Computed values

When MgIr₄Sn₆ (No. 121) is calculated with r²SCAN, the states at the Fermi level is 0.18 per eV per atom.
When NbFe2Ni (P4/mmm) is calculated with r²SCAN, the states at the Fermi level is 0.47 per eV per atom.
We ran r²SCAN on Cu (No. 191) and found that its states at the Fermi level is 0.29 per eV per atom.
We ran r²SCAN on PdCu₃Al₂ (No. 12) and found that its states at the Fermi level is 0.30 per eV per atom.
When LaPd₄In₂Sn (No. 166) is calculated with r²SCAN, the states at the Fermi level is 0.49 per eV per atom.
We ran r²SCAN on UCo2Si2 (I4/mmm) and found that its states at the Fermi level is 0.55 per eV per atom.
When Pr₂Cr₃Co₁₄ (No. 166) is calculated with r²SCAN, the states at the Fermi level is 1.06 per eV per atom.
When FeNi₃ (No. 139) is calculated with r²SCAN, the states at the Fermi level is 0.98 per eV per atom.
When Ag₇Te₃S (No. 8) is calculated with r²SCAN, the states at the Fermi level is 0.38 per eV per atom.
When BaW4O12 (Im-3m) is calculated with r2SCAN+U, the states at the Fermi level is 0.17 per eV per atom.
We ran r²SCAN on SrAg₉Sn₂ (No. 166) and found that its states at the Fermi level is 0.28 per eV per atom.
We ran r2SCAN+rVV10 on La4Te3S (R-3m) and found that its states at the Fermi level is 0.55 per eV per atom.
We ran r²SCAN on Ti₂Sn (No. 62) and found that its states at the Fermi level is 0.55 per eV per atom.
We ran r²SCAN on La₂Pd₅Zn₅ (No. 47) and found that its states at the Fermi level is 0.55 per eV per atom.
We ran r²SCAN on CrRh₃Ga₂ (No. 65) and found that its states at the Fermi level is 0.68 per eV per atom.
When Ba2CaCu3O6 (P4/mmm) is calculated with r2SCAN+U, the states at the Fermi level is 0.39 per eV per atom.
When TiRh₂Zn (No. 225) is calculated with r²SCAN, the states at the Fermi level is 0.11 per eV per atom.
When TaPd3Au (C2/m) is calculated with r²SCAN, the states at the Fermi level is 0.40 per eV per atom.
When NbNi₄Pd (No. 216) is calculated with r²SCAN, the states at the Fermi level is 0.51 per eV per atom.
When Nb₆PtGe (No. 200) is calculated with r²SCAN, the states at the Fermi level is 1.21 per eV per atom.
We ran r²SCAN on CaIn (No. 221) and found that its states at the Fermi level is 0.43 per eV per atom.
When YMgSi (No. 189) is calculated with r²SCAN, the states at the Fermi level is 0.39 per eV per atom.
We ran r²SCAN on Mg₂Au₂Sb (No. 127) and found that its states at the Fermi level is 0.32 per eV per atom.
When CaPu2I6 (C2/m) is calculated with r2SCAN+rVV10, the states at the Fermi level is 0.21 per eV per atom.